Simulation summary

PbTiAs2O8 (#12) (lattice fixed to that of BaTiAs2O8) was studied in r2SCAN meta-GGA, where its median photon energy hν for optical transitions equals 6.953 eV.

Ti2Fe2In (P4/mbm) was studied in DFT-LDA, where its average DOS within approximately ±0.2 eV of the Fermi level equals 0.946 states/eV per atom, its DOS spin polarization near E_F equals -19.29 % and its largest local magnetic moment (spin contribution) equals 1.464 μB.

Within r2SCAN meta-GGA, CdSnSTe (#8) (under 3 GPa) is found to have a volume per atom of 24.9 Å3/atom.

Within r2SCAN meta-GGA, Hf4Co (#72) is found to have a calculated density of 13.02 g/cm³, a ⟨d_NN⟩ of 2.657 Å, a unit-cell edge length a of 5.823 Å, a unit cell dimension b of 13.00 Å, a unit cell dimension c of 5.210 Å and an average first-shell bond length around the Hf site of 3.099 Å.

HfCoGe (Pnma) (+3% biaxial strain in the (010) plane) was studied in DFT (PBEsol), where its average DOS within approximately ±0.4 eV of the Fermi level equals 0.716 states/eV per atom, its energy relative to the unstrained structure equals 20.42 meV atom⁻¹ and its average of the two in-plane principal stresses (tension taken as positive) equals 7.161 GPa.

Within MACE-MPA-0+D3(BJ) (machine-learned potential), Ga4SeS3 (C2/m) (C2/m order with 44% unlike pairs) is found to have a formation energy of -0.69 eV/atom.

Ta5WCo6 (#71) (lattice fixed to that of Ta5WMo6) was studied in r²SCAN+rVV10, where its magnetic moment per atom equals 0.99 μ_B/atom.

Fe5Ga7 (I4mm) was studied in DFT (PBEsol), where its average DOS within approximately ±0.4 eV of the Fermi level equals 0.753 states/eV per atom, its DOS spin polarization near E_F equals -41.74 % and its largest local magnetic moment (spin contribution) equals 1.790 μB.

CrCo4Ga3 (P4/mmm) was studied in HSE06 hybrid DFT, where its magnetic moment per atom equals 1.01 μ_B/atom. In the lab, CoCr0.25Ga0.75 (alloy) shows a saturation moment per atom of 0.35 μB (0 K, quenched, bulk magnetic measurements).

Within r2SCAN meta-GGA, Pb3Cd2Se5 (#166) (uniaxially strained by +1% along [11-20]) is found to have a computed band gap of 0.61 eV.

Within MACE-MPA-0 (machine-learned potential), Sr2Ag2CuO2Se2 (I4/mmm) is found to have an incompressibility of 60 GPa.

Within HSE06 hybrid DFT, SrMnNiGe2 (#5) is found to have a magnetic moment per atom of 0.90 μ_B/atom.

Within MACE-MPA-0 (machine-learned potential), Sr2ScNbO6 (#87) is found to have a lowest Γ-point phonon frequency excluding acoustic modes (imaginary reported as negative) of -63.65 cm^-1.

SrZn2InGe (I4mm) was studied in PET-OMAD-S (machine-learned potential), where its G_H equals 24.56 GPa, its Young's modulus (Voigt–Reuss–Hill average) equals 63.90 GPa, its elastic tensor component C11 equals 88.41 GPa, its elastic tensor component C12 equals 26.94 GPa, its elastic tensor component C13 equals 39.52 GPa and its elastic tensor component C33 equals 94.36 GPa.

Within WC, BaNbP2 (R-3m) (remark: doubtful: it includes the strain energy of another functional's geometry) is found to have a formation energy of -0.83 eV/atom.

FeCo3Si2 (#12) (ordering with C2/m symmetry, 41% of pairs unlike) was studied in DFT (PBEsol), where its magnetic moment per atom equals 0.40 μ_B/atom.